Within rev-vdW-DF2, decomposition of adsorbed Hf(NH3)Br to adsorbed HfBr and adsorbed NH3 on Hf/N-terminated HfN(100) is found to have a d(Hf–N) at the transition state for the bond being cleaved of 3.71 Å, a magnitude of the imaginary vibrational wavenumber at the saddle point, slab kept rigid of 193 cm-1, a net Bader charge of the adsorbate at the transition state of -0.21 e and a ZPE correction to the forward barrier of -0.04 eV.